Calculated properties

When a substitutional P impurity (P_Ru) in Ru in P6_3/mmc, #194 (supercell size: 96 sites) is calculated with DFT (r2SCAN) (remark: not checked against measurements), the stabilization energy relative to the P interstitial (bulk reservoir for any replaced atom) is 3.02 eV.

We ran DFT (r2SCAN) on the off-center N_Ni defect in NiSi in Pnma, #62 (isostructural with MnP, 96 atomic sites per supercell) (remark: not checked against measurements) and found that its stabilisation energy relative to N displaced off-centre on an empty Si site, under Si-rich conditions is 1.86 eV and its site preference energy favouring this site over interstitial N, under Si-rich conditions is 0.76 eV.